Computed values

crystal  system  theory  remark  adsorption energy (negative if bound) [eV]
bis(1-dimethylamino-2-methyl-2-propoxo)nickel adsorbed on α-cristobalite SiO2(101) with 4.9 single silanols per nm²  undissociated, 0.61 molecules/nm²  RPBE-D3//r2SCAN+rVV10  the same calculation in r2SCAN+rVV10 missed its lab check  -1.68